Simulation summary

compound, space group, system, method, remark, photon energy at which absorption reaches 1 per μm [eV]
Zn4Ga2Te5, I41/amd, -, "r2SCAN+rVV10 with independent particles and HSE06's gap, where absorption reaches 1 per μm", 0.80 eV above the gap, 1.43
Li2Ca7Mg12P12S2, P3m1, "gap: G0W0, wavelength: 589, thickness: 500", "r2SCAN with independent particles and G0W0's gap, where absorption reaches 1 per μm", "by direct transitions alone, 1.67 eV above the indirect gap", 3.71
CaHf2O5, P21/c, -, "r2SCAN with independent particles and HSE06's gap, where absorption reaches 1 per μm", 0.48 eV above the gap, 5.88
Ti2O3, "Pbcn, #60", -, "r2SCAN+U with independent particles and r2SCAN+U's gap, where absorption reaches 1 per μm", "by direct transitions alone, 0.06 eV above the indirect gap", 1.27
LaSb3Te7Se2, "C222_1, #20", -, "an independent-particle absorption spectrum (r2SCAN, shifted to HSE06's gap)", "by direct transitions alone, 0.12 eV above the indirect gap", 1.37
Zn3Ti4Mo3O20, "P2/c, #13", "gap: own, wavelength: 589, thickness: 500", "r2SCAN with independent particles and r2SCANh's gap, where absorption reaches 1 per μm", -, 3.73